orthorhombic V4CrOs (Cmmm)
functional: r2SCAN meta-GGA
bulk modulus K: 249 GPa

CoZnGa (Pmmm)
functional: r2SCAN meta-GGA
site magnetic moment (max.): 1.05 μ_B
saturation magnetic polarisation Js: 0.00 T
absolute value of the spin polarization at EF: 0.00 %
energy change from FM to the most stable non-FM ordering: -36 meV per magnetic atom

tetragonal ordered CdTe0.25Se0.75 (I-42m), temperature: 300, bands: hse06, carriers: electrons, doping: 19
functional: AMSET without the carriers' screening of phonons (r2SCAN's bands fitted to HSE06's, with spin-orbit coupling)
Seebeck coefficient calculated with AMSET at 300 K and an electron concentration of 10¹⁹ cm⁻³: -78 μV K⁻¹
n-type PF_max at 300 K calculated with AMSET: 2.8 μW/(cm K²)
AMSET power factor at 300 K and optimal electron doping along the most favourable axis: 2.8 μW/(cm K²)
AMSET n-type PF_best/PF_worst at 300 K and the optimal doping for the best axis: 1.0
zT_max (n-type, 300 K, assumed κ_lat): 0.08

monoclinic WTeSe (C2/m)
functional: r2SCAN+rVV10
density ρ: 9.03 g/cm^3
decomposition energy (negative if stable): 16 meV/atom
cohesive energy of the solid: 4.88 eV atom⁻¹
density of states at the Fermi level: 0.23 per eV per atom

Li3Ba2NbN4 (C2/c)
functional: r2SCAN meta-GGA
magnetic moment per atom: 0.00 μB per atom

orthorhombic Y2InSn3 (Amm2), spin-orbit: if heavy
functional: the Boltzmann equation for a metal (on r2SCAN's electron-phonon coupling, with PBEsol's spin-orbit correction)
resistivity due to phonon scattering at 300 K, calculated with the r2SCAN functional and any correction for spin-orbit interaction: 30.73 uOhm cm
intrinsic (phonon-limited) resistivity along the easy transport direction at 300 K: 22.01 uOhm cm
electrical resistivity anisotropy ratio (max/min): 1.81
electron mean free path λ at 300 K (r2SCAN, with any SOC correction): 5.9 nm
Drude relaxation time at 300 K (r2SCAN, with any spin-orbit correction): 7.6 fs
ρ(300 K) for 8 nm × 8 nm wire (r2SCAN, SOC-corrected where applicable): 36.1 uOhm cm

Zn4TeSe3 (P-43m)
functional: r2SCAN meta-GGA
e-ph coupling parameter for 0.1 doped holes per atom using the r²SCAN functional: 0.26
logarithmic average phonon frequency ω_log at 0.1 holes per atom in r2SCAN: 10.1 meV
anisotropic Tc at a doping of 0.1 holes per atom (r2SCAN): 0.0 K
r2SCAN superconducting transition temperature at a doping of 0.1 holes per atom: 0.0 K

RbZn(SO4)Cl (P21/c)
functional: r2SCAN meta-GGA
density ρ: 3.21 g/cm^3
decomposition energy (negative if stable): -23 meV/atom
cohesive energy of the solid: 4.01 eV atom⁻¹

cubic BaSrInSbO6(311) surface (F-43m)
functional: r2SCAN meta-GGA
remark: may be polar
surface energy γ: 1.35 J m-2

wurtzite-derived Mg2PN3
functional: an independent-particle absorption spectrum (r2SCAN, shifted to HSE06's gap)
theoretical offset of the absorption edge above Eg: 0.90 eV
birefringence (λ = 589 nm): 0.016
refractive index at 589 nm: 1.99

monoclinic Na2CuFeO4 (P2/m)
functional: r2SCAN+U
theoretical bandgap energy: 0.00 eV

tetragonal BeCdPb2As4 (I-42m)
functional: r2SCAN+rVV10
formation energy per atom: -0.06 eV atom⁻¹

cubic MgHg12 (Im-3)
functional: GGA-PBEsol
average volume per atom: 23.0 Å³ per atom

rhombohedral ZnInAsS (R3m)
functional: strained cells' stresses (r2SCAN)
longitudinal elastic constant supplied to AMSET: 101 GPa

orthorhombic BaLaGaO4 (P212121)
functional: r2SCAN meta-GGA
formation energy per atom: -2.99 eV atom⁻¹

AgGaTe2 (I-42d)
functional: r2SCANh
remark: without LO-TO splitting
top zone-centre optical mode: 205 cm⁻¹

langasite-type La3Ga5SnO14
functional: r2SCANh
ε∞: 3.63
min ω_opt(Γ): -21 cm⁻¹
highest Γ-point phonon frequency including LO–TO splitting: 771 cm⁻¹

orthorhombic CuCdAlS3 (C2221)
functional: r2SCAN meta-GGA
theoretical bandgap energy: 1.49 eV

HgCdTe2 (R3m)
functional: HSE06+D3
static relative permittivity: 13.1

hexagonal ordered Hf0.5Zr0.5(11-23) surface (P-6m2)
functional: r2SCAN meta-GGA
surface energy γ: 2.00 J m-2

awaruite (FeNi3)
functional: r2SCAN meta-GGA
modulus of elasticity in shear: 106 GPa
Young's modulus: 272 GPa

orthorhombic Zr3SiO (Cmcm)
functional: linear response in r2SCAN
electron-phonon coupling strength: 0.29

cubic ordered V3Ge0.5Si0.5 (Pm-3)
functional: r2SCAN meta-GGA
density ρ: 6.48 g/cm^3
decomposition energy (negative if stable): -1 meV/atom
cohesive energy of the solid: 5.02 eV atom⁻¹
density of states at the Fermi level: 1.13 per eV per atom

tetragonal Ag2BeSnS4 (I-4)
functional: a fit to the RPA's screening (on r2SCAN's bands)
screening parameter μ: 1.27 Å⁻¹

monoclinic Ga4SiO8(40-3) surface (C2/m)
functional: r2SCAN meta-GGA
surface energy γ: 1.16 J m-2

SrMo2O4(PO4)2 (P21/c), element: Sr
functional: r2SCAN, harmonic
softest optical mode frequency at the Γ point (r2SCAN, negative for an unstable mode): 53 cm⁻¹
maximum Γ-point phonon frequency ω_max (r²SCAN, no non-analytic term correction): 1133 cm⁻¹
min. cell-doubling phonon freq. (r2SCAN, imaginary as negative): 43 cm⁻¹
r²SCAN minimum phonon frequency (negative if imaginary, otherwise set to 0): 0 cm⁻¹
ω_max (r2SCAN): 1147 cm⁻¹
phonon DOS centroid (r2SCAN): 466 cm⁻¹

rhombohedral TlCuF6 (R-3)
functional: r2SCAN+U
density ρ: 6.16 g/cm^3
decomposition energy (negative if stable): 11 meV/atom

Lu2Hf2O7 (C2/m), temperature: 300
functional: HSE06 hybrid DFT
BTE-calculated κ_latt in the direction of easiest heat flow at 300 K (DFT-HSE06): 5.84 W/m-K
average isotopically pure lattice thermal conductivity at 300 K (BTE, HSE06): 5.52 W/m-K
fraction of the scattering of heat-carrying phonons arising from four-phonon (4ph) processes in an HSE06 Boltzmann transport calculation at 300 K: 11.6 %
mean free path above which phonons carry half of the heat at 300 K (Boltzmann transport, HSE06): 39.8 nm
HSE06 lattice thermal conductivity in the a direction at 300 K from the phonon BTE: 5.82 W/m-K
HSE06 phonon thermal conductivity in the b direction at 300 K from Boltzmann transport theory: 5.38 W/m-K

monoclinic RbNa2YI6 (C2)
functional: r2SCAN+rVV10
modulus of elasticity in shear: 6 GPa
Young's modulus: 15 GPa

Ba3Ta4O12 (Im-3m), wavelength: 633, thickness: 10
functional: PBEsol, for the best-conducting or the mean polarisation
lowest plasmon excitation energy (polarization-averaged or polarized along the best-conducting direction): 1.80 eV

Zn3BeS4 (R3m)
functional: evGW0
theoretical bandgap energy: 4.38 eV

cubic ordered Mg0.125Zn0.875Se (F-43m)
functional: HSE06 with spin-orbit coupling where it matters, averaged at 300 K, over all directions
average hole effective mass (HSE06): 0.72 mₑ